When a neutral Mo-site vacancy (site 1 of 2) in Mo₂N₆TaW₃ (Cm) (36-atom supercell) is calculated with BEEF-vdW, the density of states within about 0.4 eV of the Fermi level is 0.390 states/eV per atom.
When SiTaW (Ima2) is calculated with DFT (PBEsol), the volume is 15 Å³/atom.
We ran SevenNet-0 (machine-learned potential) on a (100) slab of RhTa (Pmma) (13.6 Å thick layer) and found that its surface energy is 1.7 J/m2.
When a (100) slab of CoNb₅ (Cmmm) (9.1 Å thick layer) is calculated with DFT-LDA, the calculated band gap is 0.0 eV.
When a (101̄0) slab of AlCu₂ (P3̄m1) (10.7 Å thick layer) is calculated with HSE06 hybrid DFT, the work function is 4.5 eV.
We ran PET-OMat-S (machine-learned potential) on AgGaLa₆ (I4/mmm) (remark: without LO-TO splitting) and found that its highest zone-center phonon is 122 cm-1.
We ran DFT (PBEsol) on a Co dopant on a Fe site in FeSc₃Si₃ (C2/m) (1 out of 6) and found that its substitution energy is -0.4 eV.
When an As dopant on a Te site in Ge₂SeTe (R3m) (1 out of 7) is calculated with DFT-LDA (remark: doubtful: it relaxed to a cell whose proportions differ from the given one's by over 8%), the substitution energy is 0.6 eV.
We ran BEEF-vdW on a thin film exposing the (010) face of Ni₅Ti (~10 Å thick) and found that its work function is 4.8 eV.
When a neutral W vacancy (site 3 of 3) in NbW3S5Se3 (P3m1) (36-atom cell) is calculated with HSE06+D3(BJ), the density of states within about 0.4 eV of the Fermi level is 0.264 states/eV per atom.
We ran DFT (PBEsol) on a neutral U vacancy in U2N2S (P-3m1) (30-atom cell, from the pure elements) and found that its formation energy is 4.4 eV.
When a (010) slab of Ba₃P₄Zn₂ (C2/m) (6.5 Å thick layer) is calculated with HSE06 hybrid DFT (remark: doubtful: the gap is so narrow that the bands may be crossed or inverted), the calculated band gap is 0.1 eV.
When an isolated sheet of MnSe₄Sn (P2/m) (2-layer) is calculated with r2SCAN+rVV10, the density of states within about 0.2 eV of the Fermi level is 0.162 states/eV per atom, the spin polarisation near the Fermi level is 35.02 % and the largest spin moment on one atom is 3.400 μB.
We ran r2SCAN meta-GGA on a Pb dopant on an In site (site 1 of 2) in InN₃ScY (C2) (1 out of 6) and found that its substitution energy is 2.4 eV.
When a (010) slab of AlGa₃InSb₅ (Cm) (8.8 Å thick layer) is calculated with r2SCAN+D3(BJ), the ionization potential is 4.8 eV.
We ran r2SCAN-L on Cd₂Mg₂S₃Te (Cmmm) and found that its density of states within about 0.4 eV of the Fermi level is 0.075 states/eV per atom.
We ran HSE06 hybrid DFT on Y3Zn2Ga (C2/m) and found that its calculated band gap is 0.0 eV.
When a (112̄0) slab of CSi₈Sn (R3m) (7.5 Å thick layer) is calculated with DFT-LDA (remark: doubtful: it includes the strain energy of another functional's geometry), the surface energy is 1.0 J/m2.
When Ag₅Pt₃ (Cmmm) is calculated with HSE06 hybrid DFT, the formation energy is 0.0 eV/atom.
We ran DFT (PBEsol) on an isolated sheet of ClRhTe and found that its ionization potential is 5.4 eV.
We ran HSEsol on an isolated sheet of FeGeOSe (Pca2₁) (2-layer) (remark: not the ground state; doubtful: the cells may differ in a second way, such as a distortion that only some of them made, so their differences needn't come from the stated change) and found that its electron affinity is 3.9 eV.
When a (001) slab of Ge₂NbSc₂Ti (P4̄m2) (7.3 Å thick layer) is calculated with HSE06 hybrid DFT, the density of states within about 0.2 eV of the Fermi level is 0.363 states/eV per atom.
We ran HSE06 hybrid DFT on a (100) slab of F₃Li₂Rb (Immm) (9.6 Å thick layer) and found that its electron affinity is 0.8 eV.
We ran HSE03 on a (010) slab of CrO₄W (Cmmm) (13.4 Å thick layer) (remark: not the ground state) and found that its magnetic moment is 0.6 μB/atom.
When a (001) slab of O₃Pb₂ (P2₁/c) (3.6 Å thick layer) is calculated with DFT-LDA (remark: doubtful: it includes the strain energy of another functional's geometry), the surface energy is 0.8 J/m2.
When a (110) slab of CaHf₄Zn₅ (P4/mmm) (4.7 Å thick layer) is calculated with r2SCAN meta-GGA, the density of states within about 0.2 eV of the Fermi level is 1.023 states/eV per atom.
When Ga substituting for Sn (10-fold site) in Pd2AgSn4 (R-3m) (1 in 16) is calculated with r2SCAN+SOC (remark: doubtful: it includes the strain energy of another functional's geometry), the substitution energy is -0.1 eV.
We ran DFT (PBEsol) on the (11-20) surface of V4InGaC2 (P-6m2) (7.4 Å film) and found that its surface energy is 2.7 J/m2.
When N substituting for C in TiTaAlC (P-6m2) (1 in 8) is calculated with PET-OMAD-S (machine-learned potential), the substitution energy is -1.6 eV.
We ran HSE06 hybrid DFT on LaO₈ScV₂ (I4̄m2) and found that its calculated band gap is 4.4 eV.
We ran r2SCAN+rVV10 on C15 Cr₂Zr (Fd3̄m) (remark: doubtful: the average over energy may be far from the value at the Fermi level itself, and can even change the other way) and found that its density of states within about 0.4 eV of the Fermi level is 0.804 states/eV per atom.
We ran SevenNet-0 (machine-learned potential) on neutral antisite I on the Pb sublattice (site 2 of 3) in I₂O₄Pb₃Te (C2) (pure-element reservoirs, 30-atom supercell) and found that its formation energy is 2.4 eV.